Crystal & System & Method & Remark & O 1s binding energy shift without final-state effects, relative to the O average in the defect-free film [eV] & Initial-state contribution to the O 1s binding energy shift, referenced to the same atom with no defect present [eV] \\
\hline
low-density amorphous InGaZnO4 (5.24 g/cm³) & O atom (bonded to 1 In and 3 Zn; to 1 In and 2 Zn without the defect; 3.33 Å from the defect) at an O vacancy holding two H (charge +2; as one H on metal and a hydroxyl; the missing O was bonded to 2 In and 2 Zn; nearest metals Zn at 1.9 Å, Zn at 2.0 Å, In at 2.3 Å, In at 2.7 Å and Ga at 3.5 Å) & r²SCAN & not checked against measurements; a learned potential made the glass; without the cell's charged background, about 0.2 eV higher per unit of positive charge; with the core hole its sign may differ & 0.39 & 1.14 \\